When a (11-1)-oriented MnF3 surface (No. 15) (F-terminated, with 2 F beneath) is calculated with r2SCAN+U, the outer atoms move out from slab middle (F) is -0.03 Å.
When silicon at the boron position (Si_{B}) in Sr6CaHf(BO3)6 (No. 148) (in the growth that favours it most) is calculated with r2SCAN with HSE06 band edges, the formation energy with Fermi level in mid gap is 0.54 eV.